formula & space group & method & result \\
\hline
orthorhombic Fe3P6O20 & C222_1 & r2SCAN+U & Fe 3d PDOS per atom integrated over occupied states 5.6; mean energy of the filled iron 3d states measured from the valence band edge -5.65 eV; P 3p PDOS per atom integrated over occupied states 1.1; mean energy of the filled phosphorus 3p states measured from the valence band edge -5.50 eV; O 2p PDOS per atom integrated over occupied states 5.0; mean energy of the filled oxygen 2p states measured from the valence band edge -3.03 eV \\
tetragonal Sr-Ir-Au-Ga compound Sr2IrAu3Ga4 & P-4m2 & r2SCAN meta-GGA & Ga 4p PDOS per atom integrated over occupied states 2.4; occupied Ga 4p band center relative to the Fermi level -3.16 eV \\
Hf2GaC & R3m & r2SCAN meta-GGA & C 2p PDOS per atom integrated over occupied states 3.3; occupied C 2p band center relative to the Fermi level -3.52 eV \\
LaPd5Si2 & Immm & r2SCAN meta-GGA & La 5d PDOS per atom integrated over occupied states 2.0; occupied La 5d band center relative to the Fermi level -2.71 eV; La 4f PDOS per atom integrated over occupied states 0.2; occupied La 4f band center relative to the Fermi level -2.30 eV; Pd 4d PDOS per atom integrated over occupied states 9.3; occupied Pd 4d band center relative to the Fermi level -3.60 eV \\
monoclinic C14H12CdO8S & P2/c & r2SCAN+rVV10 & O 2p PDOS per atom integrated over occupied states 4.9; mean energy of the filled oxygen 2p states measured from the valence band edge -3.00 eV; S 3p PDOS per atom integrated over occupied states 1.8; mean energy of the filled sulfur 3p states measured from the valence band edge -6.54 eV \\
orthorhombic Ba-In-Sn compound BaIn4Sn2 & Cmmm & r2SCAN meta-GGA & Ba 5p PDOS per atom integrated over occupied states 6.0; occupied Ba 5p band center relative to the Fermi level -14.59 eV; In 5s PDOS per atom integrated over occupied states 1.3; occupied In 5s band center relative to the Fermi level -4.84 eV; In 5p PDOS per atom integrated over occupied states 1.8; occupied In 5p band center relative to the Fermi level -3.54 eV \\
TlHg2UF6 & Fm-3m & r2SCAN+U & Tl 6s PDOS per atom integrated over occupied states 1.9; mean energy of the filled thallium 6s states measured from the valence band edge -2.79 eV; Tl 6p PDOS per atom integrated over occupied states 0.4; mean energy of the filled thallium 6p states measured from the valence band edge -3.22 eV; Hg 5d PDOS per atom integrated over occupied states 10; mean energy of the filled mercury 5d states measured from the valence band edge -3.73 eV \\
Pb3Ga3SbSi2O14 & P321 & r2SCAN meta-GGA & Si 3p PDOS per atom integrated over occupied states 0.9; mean energy of the filled silicon 3p states measured from the valence band edge -4.34 eV; O 2p PDOS per atom integrated over occupied states 5.0; mean energy of the filled oxygen 2p states measured from the valence band edge -2.77 eV \\
tetragonal Rh-Zn-Ga compound Rh3ZnGa2 & P4/mmm & r2SCAN meta-GGA & Ga 4p PDOS per atom integrated over occupied states 2.1; occupied Ga 4p band center relative to the Fermi level -4.48 eV \\
tetragonal Y-Zr-Bi compound YZrBi & I4/mmm & r2SCAN+rVV10 & Y 4d PDOS per atom integrated over occupied states 2.2; occupied Y 4d band center relative to the Fermi level -1.77 eV; Zr 4d PDOS per atom integrated over occupied states 3.2; occupied Zr 4d band center relative to the Fermi level -1.42 eV; Bi 6s PDOS per atom integrated over occupied states 1.5; occupied Bi 6s band center relative to the Fermi level -11.53 eV \\
monoclinic KCN5O3 & P2/c & r2SCAN meta-GGA & K 3p PDOS per atom integrated over occupied states 6.0; mean energy of the filled potassium 3p states measured from the valence band edge -12.12 eV; C 2p PDOS per atom integrated over occupied states 2.0; mean energy of the filled carbon 2p states measured from the valence band edge -6.37 eV; N 2p PDOS per atom integrated over occupied states 2.8; mean energy of the filled nitrogen 2p states measured from the valence band edge -5.54 eV \\
LaMn9Si4 & I4/mcm & r2SCAN meta-GGA & La 5d PDOS per atom integrated over occupied states 2.4; occupied La 5d band center relative to the Fermi level -2.59 eV; La 4f PDOS per atom integrated over occupied states 0.2; occupied La 4f band center relative to the Fermi level -1.82 eV; Mn 3d PDOS per atom integrated over occupied states 5.8; occupied Mn 3d band center relative to the Fermi level -2.67 eV \\
Hf2AlGe4 & P-4m2 & r2SCAN meta-GGA & Ge 4p PDOS per atom integrated over occupied states 2.8; occupied Ge 4p band center relative to the Fermi level -3.17 eV \\
monoclinic Sc6SbSe3 & P2_1/m & r2SCAN meta-GGA & Se 4p PDOS per atom integrated over occupied states 4.7; occupied Se 4p band center relative to the Fermi level -5.06 eV \\
rhombohedral lithium silver bismuth fluoride Li2AgBiF6 & R3 & r2SCAN meta-GGA & Ag 4d PDOS per atom integrated over occupied states 10; mean energy of the filled silver 4d states measured from the valence band edge -0.39 eV; Bi 6s PDOS per atom integrated over occupied states 1.8; mean energy of the filled bismuth 6s states measured from the valence band edge -8.28 eV; Bi 6p PDOS per atom integrated over occupied states 1.0; mean energy of the filled bismuth 6p states measured from the valence band edge -4.72 eV \\
tetragonal barium calcium indium oxide Ba2CaIn2O6 & I4/mmm & r2SCAN meta-GGA & O 2p PDOS per atom integrated over occupied states 5.2; mean energy of the filled oxygen 2p states measured from the valence band edge -1.79 eV \\
SmRu2Ge2 & I4/mmm & r2SCAN meta-GGA & Ge 4p PDOS per atom integrated over occupied states 2.8; occupied Ge 4p band center relative to the Fermi level -3.45 eV \\
half-Heusler YPdSb & - & r2SCAN meta-GGA & Y 4d PDOS per atom integrated over occupied states 2.0; mean energy of the filled yttrium 4d states measured from the valence band edge -2.91 eV; Pd 4d PDOS per atom integrated over occupied states 9.3; mean energy of the filled palladium 4d states measured from the valence band edge -3.83 eV; Sb 5s PDOS per atom integrated over occupied states 1.5; mean energy of the filled antimony 5s states measured from the valence band edge -10.09 eV \\
cubic K-Na-Ca-Sn compound KNaCaSn & F-43m & r2SCAN meta-GGA & K 3p PDOS per atom integrated over occupied states 6.0; mean energy of the filled potassium 3p states measured from the valence band edge -15.48 eV; Sn 5s PDOS per atom integrated over occupied states 1.7; mean energy of the filled tin 5s states measured from the valence band edge -6.24 eV; Sn 5p PDOS per atom integrated over occupied states 4.4; mean energy of the filled tin 5p states measured from the valence band edge -0.83 eV \\
elpasolite Cs2KAlF6 & Fm-3m & r2SCAN meta-GGA & Cs 5p PDOS per atom integrated over occupied states 5.9; mean energy of the filled cesium 5p states measured from the valence band edge -4.44 eV; K 3p PDOS per atom integrated over occupied states 6.0; mean energy of the filled potassium 3p states measured from the valence band edge -9.71 eV; Al 3p PDOS per atom integrated over occupied states 0.5; mean energy of the filled aluminum 3p states measured from the valence band edge -2.68 eV \\
triclinic C15H12N4O2 & P-1 & r2SCAN+rVV10 & C 2p PDOS per atom integrated over occupied states 2.7; mean energy of the filled carbon 2p states measured from the valence band edge -5.28 eV; H 1s PDOS per atom integrated over occupied states 0.7; mean energy of the filled hydrogen 1s states measured from the valence band edge -5.82 eV; O 2p PDOS per atom integrated over occupied states 4.4; mean energy of the filled oxygen 2p states measured from the valence band edge -3.62 eV \\
tetragonal Ce-Pu-Co compound CePu4Co3 & P4/mbm & r2SCAN meta-GGA & Pu 5f PDOS per atom integrated over occupied states 5.3; occupied Pu 5f band center relative to the Fermi level -1.19 eV; Co 3d PDOS per atom integrated over occupied states 7.8; occupied Co 3d band center relative to the Fermi level -1.99 eV \\
monoclinic barium neodymium ruthenium oxide Ba2NdRuO6 & C2/m & r2SCAN meta-GGA & Ba 5p PDOS per atom integrated over occupied states 5.9; mean energy of the filled barium 5p states measured from the valence band edge -11.51 eV; Nd 5d PDOS per atom integrated over occupied states 1.5; mean energy of the filled neodymium 5d states measured from the valence band edge -3.08 eV; Ru 4d PDOS per atom integrated over occupied states 5.5; mean energy of the filled ruthenium 4d states measured from the valence band edge -4.10 eV \\
LiThPt & P4/nmm & r2SCAN meta-GGA & Th 6d PDOS per atom integrated over occupied states 2.9; occupied Th 6d band center relative to the Fermi level -2.82 eV; Th 5f PDOS per atom integrated over occupied states 0.6; occupied Th 5f band center relative to the Fermi level -2.47 eV; Pt 5d PDOS per atom integrated over occupied states 8.8; occupied Pt 5d band center relative to the Fermi level -4.15 eV \\
hexagonal Hf-Zn-Al compound Hf2ZnAl3 & P6_3/mmc & r2SCAN meta-GGA & Hf 5d PDOS per atom integrated over occupied states 3.3; occupied Hf 5d band center relative to the Fermi level -1.79 eV; Zn 3d PDOS per atom integrated over occupied states 9.9; occupied Zn 3d band center relative to the Fermi level -7.74 eV; Al 3p PDOS per atom integrated over occupied states 2.5; occupied Al 3p band center relative to the Fermi level -3.71 eV \\
tetragonal Ti-Cr-Al compound Ti2CrAl & P4/mmm & r2SCAN meta-GGA & Ti 3d PDOS per atom integrated over occupied states 2.9; occupied Ti 3d band center relative to the Fermi level -1.59 eV; Cr 3d PDOS per atom integrated over occupied states 5.2; occupied Cr 3d band center relative to the Fermi level -1.41 eV; Al 3p PDOS per atom integrated over occupied states 2.5; occupied Al 3p band center relative to the Fermi level -2.68 eV \\
monoclinic La-Sc-In compound La2ScIn2 & C2/m & r2SCAN meta-GGA & In 5s PDOS per atom integrated over occupied states 1.2; occupied In 5s band center relative to the Fermi level -5.28 eV; In 5p PDOS per atom integrated over occupied states 2.5; occupied In 5p band center relative to the Fermi level -1.18 eV \\
tetragonal SrMgAsH & P4/nmm & r2SCAN meta-GGA & As 4s PDOS per atom integrated over occupied states 1.8; mean energy of the filled arsenic 4s states measured from the valence band edge -9.80 eV; As 4p PDOS per atom integrated over occupied states 4.9; mean energy of the filled arsenic 4p states measured from the valence band edge -1.59 eV; H 1s PDOS per atom integrated over occupied states 1.6; mean energy of the filled hydrogen 1s states measured from the valence band edge -2.30 eV \\
tetragonal barium yttrium tantalate & - & r2SCAN meta-GGA & Ba 5p PDOS per atom integrated over occupied states 5.9; mean energy of the filled barium 5p states measured from the valence band edge -10.62 eV; Y 4d PDOS per atom integrated over occupied states 1.3; mean energy of the filled yttrium 4d states measured from the valence band edge -2.32 eV; Ta 5d PDOS per atom integrated over occupied states 2.4; mean energy of the filled tantalum 5d states measured from the valence band edge -3.10 eV \\
LaY2Ag4Sn4 & Immm & r2SCAN meta-GGA & Ag 4d PDOS per atom integrated over occupied states 9.8; occupied Ag 4d band center relative to the Fermi level -5.22 eV; Sn 5s PDOS per atom integrated over occupied states 1.4; occupied Sn 5s band center relative to the Fermi level -7.74 eV; Sn 5p PDOS per atom integrated over occupied states 3.2; occupied Sn 5p band center relative to the Fermi level -2.53 eV \\
Ba6Cd2In & Fmmm & r2SCAN meta-GGA & In 5p PDOS per atom integrated over occupied states 3.4; occupied In 5p band center relative to the Fermi level -0.90 eV \\
orthorhombic Y-Ag compound Y2Ag & Cmcm & r2SCAN meta-GGA & Y 4d PDOS per atom integrated over occupied states 2.1; occupied Y 4d band center relative to the Fermi level -1.20 eV; Ag 4d PDOS per atom integrated over occupied states 9.7; occupied Ag 4d band center relative to the Fermi level -5.14 eV \\